DFT results

## α-cristobalite SiO2(101) with 4.9 single silanols per nm², band of the antisymmetric deformation of CH3 bonded to N (8 modes per cell) at the reacting site after the step O-Mo(NMe2)3* → O-MoH(NMe2)2* + MeN=CH2 (earlier: Mo(NMe2)4 binds at O-H and loses NMe2 as HNMe2), 1.6 nm² cell
r2SCAN+rVV10 results
remark: not checked against measurements; the product may have lower forms
infrared intensity (per cell, field normal to the surface): 25 km/mol

## otherwise H-covered Si(110), band of the Ge-Si stretch of SiH3 bonded to Ge (one mode per cell) at the reacting site before the step SiH3* → SiH* + H2(g) (at two bonded surface atoms (Ge-SiH3 and Ge-H)), 1.3 nm² cell
r2SCAN+rVV10 results
remark: not checked against measurements
infrared intensity (per cell, field normal to the surface): 0.0 km/mol

## hydroxylated monoclinic HfO2(-111), with 2.3 terminal OH and 2.3 bridging OH per nm², band of the Hf-O stretch of OH bonded to Hf (3 modes per cell), 1.3 nm² cell
r2SCAN+rVV10 results
remark: not checked against measurements
infrared intensity (per cell, field normal to the surface): 160 km/mol

## bare tungsten (110) substrate, band of the C-O stretch of O bonded to C and two W (the higher in wavenumber of 2 such; one mode per cell) at the reacting site after the step Mo(CO)6 → Mo(CO)5* + CO*, slab model with a cell area of 1.1 nm²
rev-vdW-DF2 results
remark: not checked against measurements; the product may have lower forms
infrared intensity (per cell, field normal to the surface): 6.9 km/mol

## bare molybdenum (110) substrate, band of the antisymmetric C-H stretch of CH3 bonded to In and Mo (one mode per cell) at the reacting site after the step InMe3 → InMe2* + Me*, slab model with a cell area of 1.1 nm²
PBEsol results
remark: not checked against measurements; the product may have lower forms
infrared intensity (per cell, field normal to the surface): 0.1 km/mol

## hydrogen-covered (100) face of Si$_{0.5}$Ge$_{0.5}$ (2×1 phase, one H bound to each dimer atom), band of the rock of CH3 bonded to N (the 3rd highest in wavenumber of 3 such; 6 modes per cell) at the reacting site after the step Si-H* + Hf(NMe2)4 → Si-Hf(NMe2)3* + HNMe2, slab model with a cell area of 1.2 nm²
PBEsol results
remark: not checked against measurements; one random arrangement of the alloy; the product may have lower forms
infrared intensity (per cell, field normal to the surface): 0.6 km/mol

## (0001)-oriented β-Si$_{3}$N$_{4}$ with 6.0 NH$_{2}$ and 6.0 NH surface species per nm², band of the N-H stretch of weakly hydrogen-bonded NH bonded to two Si (2 modes per cell) at the reacting site before the step Ru(dmbd)(CO)3 → Ru(dmbd)(CO)2* + CO (dmbd = 2,3-dimethylbutadiene), slab model with a cell area of 1.5 nm²
PBEsol results
remark: not checked against measurements
infrared intensity (per cell, field normal to the surface): 37 km/mol

## bare rhodium (111) substrate, band of the bend of CH bonded to two C and Rh (mixed with the in-plane vibration of H bonded to three Rh; the 6th highest in wavenumber of 6 such; 5 modes per cell) at the reacting site before the step C5H5* + H* → CpH (earlier: CpH dissociates at a bond to H), slab model with a cell area of 1.0 nm²
PBEsol results
remark: not checked against measurements
infrared intensity (per cell, field normal to the surface): 21 km/mol

## amorphous Al$_{2}$O$_{3}$ with 7.2 OH/nm², band of the bend of OH bonded to Al and Hf (one mode per cell) at the reacting site after the step O-H* + HfCl4 → O-HfCl3* + HCl, slab model with a cell area of 1.1 nm²
r2SCAN+rVV10 results
remark: not checked against measurements; one small patch, and a learned potential made the glass; other bonds also changed, which the equation doesn't show; the product may have lower forms
infrared intensity (per cell, field normal to the surface): 42 km/mol

## hydroxylated MgO(111) with 13.1 bridging OH groups per nm², band of the bend of OH bonded to three Mg (the 2nd highest in wavenumber of 4 such; one mode per cell) at the reacting site after the step O-H* + Hf(NMe2)4 → O-Hf(NMe2)3* + HNMe2, slab model with a cell area of 0.9 nm²
PBEsol results
remark: not checked against measurements; the product may have lower forms; rough, from few k-points
infrared intensity (per cell, summed over both in-plane directions): 77 km/mol

## β-Ga$_{2}$O$_{3}$(010) with no adsorbed species, band of the rock of CH3 bonded to Si (mixed with the antisymmetric Si-C stretch of CH3 bonded to Si; the 3rd highest in wavenumber of 3 such; 2 modes per cell) at the reacting site after the step SiMe3(NMe2) → SiMe3* + NMe2*, slab model with a cell area of 1.4 nm²
r2SCAN+rVV10 results
remark: not checked against measurements; the product may have lower forms
infrared intensity (per cell, field normal to the surface): 1.1 km/mol

## amorphous InGaZnO$_{4}$ with 6.9 OH/nm², band of the Ga-O stretch of O bonded to Al, Ga and In (mixed with the Al-O stretch of O bonded to Al, Ga and In; skeletal bend at In bonded to five O; one mode per cell) at the reacting site before the step O-H* + O-AlMe2* → (O)2AlMe* + CH4 (earlier: AlMe3 monomer binds at O-H and loses Me as CH4), slab model with a cell area of 1.2 nm²
PBEsol results
remark: not checked against measurements; one small patch, and a learned potential made the glass; rough, from few k-points
infrared intensity (per cell, summed over both in-plane directions): 86 km/mol

## H$_{2}$S/zb-ZnS(110) (one molecule per top-layer Zn, 1/3 dissociated into SH and H), band of the free S-H stretch of hydrogen-bonded SH2 bonded to Zn (one mode per cell) at the reacting site after the step S-H* + HfCl4 → S-HfCl3* + HCl, slab model with a cell area of 1.2 nm²
r2SCAN+rVV10 results
remark: not checked against measurements; the product may have lower forms
infrared intensity (per cell, field normal to the surface): 0.4 km/mol

## bare aluminum (111) substrate, band of the antisymmetric C-H stretch of CH3 bonded to C (4 modes per cell) at the reacting site after the step Ru(dmbd)(CO)3 → Ru(dmbd)(CO)2* + CO* (dmbd = 2,3-dimethylbutadiene), slab model with a cell area of 1.1 nm²
r2SCAN+rVV10 results
remark: not checked against measurements; the product may have lower forms
infrared intensity (per cell, field normal to the surface): 5.2 km/mol